Calculated properties

Crystal	Space group	Functional	Result
Hf$_{19}$C$_{16}$As$_{4}$	P$\bar{3}$m1	r2SCAN+rVV10	cell volume per atom 13.6 A^3/atom
Cs$_{4}$Na$_{3}$CaBiTe$_{3}$	C2/m	HSE06+D3	theoretical band gap 2.00 eV